Within HSE, a defect pair of vanadium on the Si site and a C-on-Si antisite in 4H-SiC (lowest formation energy configuration for each q) (remark: not checked against measurements) is found to have a hydrostatic strain-induced shift in formation energy for charge state q = +1 at ΔV/V = -1.5%, with E_F at the valence band maximum of -183 meV, a hydrostatic strain-induced shift in formation energy for charge state q = +1 at ΔV/V = +1.5%, with E_F at the valence band maximum of 177 meV, a change in defect formation energy at -2% biaxial strain in the (001) plane for charge state +1, with the Fermi level at the VBM of -430 meV, a change in defect formation energy at +2% biaxial strain in the (001) plane for charge state +1, with the Fermi level at the VBM of 497 meV, a ΔE_form (-1% strain, uniaxial stress ∥ [100], q = +1, E_F at VBM, most stable orientation) of -29 meV and a ΔE_form (+1% strain, uniaxial stress ∥ [100], q = +1, E_F at VBM, most stable orientation) of 121 meV.